- VCo2Al3 (P4/mmm, no. 123): r2SCAN meta-GGA V-3d N(E_F) per eV per V atom 0.64, Co-3d N(E_F) per eV per Co atom 0.37, Al-3p N(E_F) per eV per Al atom 0.11